anatase TiO2 (I41/amd), Sr_Ti by r2SCAN with HSE06 band edges (remark: the host's gap is unsure; the carriers probably lie mostly on the host's atoms) -> transition level (0/−2) above E_v 1.48 eV, transition level (0/−2) below E_c 2.16 eV
Hf-site W in free-standing 1T-HfSe2 single layer by dielectric-dependent range-separated hybrid r2SCAN (remark: such values missed their lab check) -> donor level (+1/0) above E_v 0.50 eV, donor level (+1/0) below E_c 1.56 eV, (+1/0) charge transition level relative to the vacuum level -5.99 eV, acceptor level (0/−1) above E_v 0.98 eV, acceptor level (0/−1) below E_c 1.07 eV, (0/-1) charge transition level relative to the vacuum level -5.51 eV